Computed values

formula & functional & remark & result \\
\hline
gas-phase reaction PdCp2 + H2O → PdCp(OH) + CpH & transition-state theory on CCSD(T)//PBE0-D3(BJ) & not checked against measurements; the saddle lies below the separated products; a ground state's spin is unsure; the barrier from the reactants' complex may be much higher & lg(k′/s⁻¹) at 200 °C and 100 Pa coreactant partial pressure, pseudo-first-order -11.2; lg(k′/s⁻¹) at 300 °C and 100 Pa coreactant partial pressure, pseudo-first-order -8.7; lg(k′/s⁻¹) at 400 °C and 100 Pa coreactant partial pressure, pseudo-first-order -7.0 \\
the gas-phase reaction ZrH4 + NH3 → ZrH3(NH2) + H2 & transition-state theory on PBE0-D3(BJ) & not checked against measurements; the reactants first form a complex; the barrier from the reactants' complex may be much higher; at the collision or kT/h limit & lg(k′/s⁻¹) at 200 °C and 100 Pa coreactant partial pressure, pseudo-first-order 7.0; lg(k′/s⁻¹) at 300 °C and 100 Pa coreactant partial pressure, pseudo-first-order 7.0 \\
gas-phase reaction AsCl3 + H2O → AsCl2(OH) + HCl & transition-state theory on ωB97M(2)//PBE0-D3(BJ) & not checked against measurements; the barrier from the reactants' complex may be much higher & lg(k′/s⁻¹) at 200 °C and 100 Pa coreactant partial pressure, pseudo-first-order -4.9; lg(k′/s⁻¹) at 300 °C and 100 Pa coreactant partial pressure, pseudo-first-order -3.6; lg(k′/s⁻¹) at 400 °C and 100 Pa coreactant partial pressure, pseudo-first-order -2.7 \\
the gas-phase reaction Si2H6 + HF → SiH3F + SiH4 & transition-state theory on r2SCAN-D4//PBE0-D3(BJ) & not checked against measurements; the barrier from the reactants' complex may be much higher & lg(k′/s⁻¹) at 200 °C and 100 Pa coreactant partial pressure, pseudo-first-order -10.4; lg(k′/s⁻¹) at 300 °C and 100 Pa coreactant partial pressure, pseudo-first-order -8.0; lg(k′/s⁻¹) at 400 °C and 100 Pa coreactant partial pressure, pseudo-first-order -6.3 \\
the gas-phase reaction Zn(OEt)2 + HF → ZnF(OEt) + EtOH & transition-state theory on ωB97M-V//PBE0-D3(BJ) & not checked against measurements; the saddle lies below the separated products; the reactants first form a complex; the barrier from the reactants' complex may be much higher & lg(k′/s⁻¹) at 300 °C and 100 Pa coreactant partial pressure, pseudo-first-order 6.8; lg(k′/s⁻¹) at 400 °C and 100 Pa coreactant partial pressure, pseudo-first-order 6.1 \\
gas-phase reaction SiMe2Cl2 + HF → SiMe2FCl + HCl & transition-state theory on ωB97M-V//PBE0-D3(BJ) & not checked against measurements; the barrier from the reactants' complex may be much higher & lg(k′/s⁻¹) at 200 °C and 100 Pa coreactant partial pressure, pseudo-first-order -9.1; lg(k′/s⁻¹) at 300 °C and 100 Pa coreactant partial pressure, pseudo-first-order -7.0; lg(k′/s⁻¹) at 400 °C and 100 Pa coreactant partial pressure, pseudo-first-order -5.6 \\
gas-phase reaction AlMe2Cl + H2O → AlMe2(OH) + HCl & transition-state theory on PBE0-D3(BJ)//ωB97M-V & not checked against measurements; the saddle lies below the separated products; the reactants first form a complex; the barrier from the reactants' complex may be much higher & lg(k′/s⁻¹) at 200 °C and 100 Pa coreactant partial pressure, pseudo-first-order 2.6; lg(k′/s⁻¹) at 300 °C and 100 Pa coreactant partial pressure, pseudo-first-order 2.6; lg(k′/s⁻¹) at 400 °C and 100 Pa coreactant partial pressure, pseudo-first-order 2.7 \\
gas-phase reaction SrCp2 + NH3 → SrCp(NH2) + CpH & transition-state theory on r2SCAN-D4//ωB97M-V & not checked against measurements; the saddle lies below the separated products; the barrier from the reactants' complex may be much higher & lg(k′/s⁻¹) at 200 °C and 100 Pa coreactant partial pressure, pseudo-first-order -8.8; lg(k′/s⁻¹) at 300 °C and 100 Pa coreactant partial pressure, pseudo-first-order -5.9; lg(k′/s⁻¹) at 400 °C and 100 Pa coreactant partial pressure, pseudo-first-order -3.8 \\
gas-phase reaction SiH2Br2 + NH3 → SiH2Br(NH2) + HBr & transition-state theory on ωB97M-V//PBE0-D3(BJ) & not checked against measurements; the barrier from the reactants' complex may be much higher & lg(k′/s⁻¹) at 200 °C and 100 Pa coreactant partial pressure, pseudo-first-order -0.6; lg(k′/s⁻¹) at 300 °C and 100 Pa coreactant partial pressure, pseudo-first-order -0.1; lg(k′/s⁻¹) at 400 °C and 100 Pa coreactant partial pressure, pseudo-first-order 0.2 \\
the gas-phase reaction ZnCp2 + H2O → ZnCp(OH) + CpH & transition-state theory on ωB97M-V//PBE0-D3(BJ) & not checked against measurements; the barrier from the reactants' complex may be much higher & lg(k′/s⁻¹) at 200 °C and 100 Pa coreactant partial pressure, pseudo-first-order -1.3; lg(k′/s⁻¹) at 300 °C and 100 Pa coreactant partial pressure, pseudo-first-order -0.7; lg(k′/s⁻¹) at 400 °C and 100 Pa coreactant partial pressure, pseudo-first-order -0.3 \\
gas-phase reaction ZnMe2 + H2O → ZnMe(OH) + CH4 & transition-state theory on PBE0-D3(BJ) & not checked against measurements; the barrier from the reactants' complex may be much higher & lg(k′/s⁻¹) at 200 °C and 100 Pa coreactant partial pressure, pseudo-first-order -4.3; lg(k′/s⁻¹) at 300 °C and 100 Pa coreactant partial pressure, pseudo-first-order -2.8; lg(k′/s⁻¹) at 400 °C and 100 Pa coreactant partial pressure, pseudo-first-order -1.8 \\
the gas-phase reaction SiH2(NHtBu)2 + NH3 → SiH(NH2)(NHtBu)2 + H2 & transition-state theory on PBE0-D3(BJ) & not checked against measurements; the barrier from the reactants' complex may be much higher & lg(k′/s⁻¹) at 200 °C and 100 Pa coreactant partial pressure, pseudo-first-order -12.0; lg(k′/s⁻¹) at 300 °C and 100 Pa coreactant partial pressure, pseudo-first-order -9.6; lg(k′/s⁻¹) at 400 °C and 100 Pa coreactant partial pressure, pseudo-first-order -7.9 \\